Computed values

Task: estimate the r2SCAN result for SnAg2 (Cmcm) (cell parameters taken from Ag2Al).
Answer: N(E) within ~0.2 eV of EF 0.205 states/eV per atom, shear modulus (VRH average) 43.06 GPa, Young's modulus (Voigt–Reuss–Hill average) 120.4 GPa, ν (Hill average) 0.398, longitudinal sound speed in the polycrystalline material 4.746 km s⁻¹ and vt (polycrystal) 1.955 km s⁻¹